[optB88-vdW//r2SCAN+rVV10] methylated amorphous SiO2 with 2.8 Si-CH3/nm² and 1.4 OH/nm² (model of SiOCH), reaction O-H* + Mo(PhEt)2 → O-Mo(PhEt)(PhEt·H)* (Mo(PhEt)2 = bis(ethylbenzene)molybdenum), surface cell area 1.45 nm² (remark: r2SCAN+rVV10 missed its lab check on barriers; a lower path may exist; one patch of a glass that a learned potential made; the saddle may be that of another motion; the slab may have a lower form): E_a from the adsorbed state = 1.35 eV, energy of the transition state with respect to the separated reactants = 0.24 eV